Calculations on a neutral In monovacancy in InAlBSb3 in Imm2, orthorhombic (cell size N_atoms = 30) with HSE06 yield an average DOS within approximately ±0.4 eV of the Fermi level of 0.174 states/eV per atom.
Calculations on Sc3SnCN in P-3m1, trigonal with optB88-vdW (remark: doubtful) yield an average DOS within approximately ±0.4 eV of the Fermi level of 0.364 states/eV per atom.